First-principles data

An aluminum atom occupying a tin lattice site adjacent to an oxygen-site vacancy in rutile SnO2 (charge +2, spin 1/2, about Cs symmetry, nucleus: Sn with 6 O at 2.04 to 2.08 Å, 4.63 Å from the atom with the most spin) was studied in r2SCAN on HSE06 geometries (remark: the isotropic part lacks core polarization), where its isotropic ¹¹⁹Sn hyperfine coupling constant A_iso equals 18.2 MHz and its ¹¹⁹Sn dipolar hyperfine coupling T (A∥ = a_iso + 2T) equals 0.39 MHz.